- RuCuAl2 (Cmme): r2SCAN meta-GGA formation energy from the elements -0.5 eV atom⁻¹